Simulation summary

Calculations on monoclinic Cs1 H1 Sn1 (P2_1/m, no. 11) with HSE06 yield an average distance from the Cs site to its 3 nearest neighbors of 3.011 Å.